At the GGA-PBEsol level, CuAu-type BiLi (+0.8% [100] uniaxial strain) shows an average DOS within approximately ±0.2 eV of the Fermi level of 0.319 states/eV per atom and a mean carrier speed at the Fermi energy of 13.54 10⁵ m/s.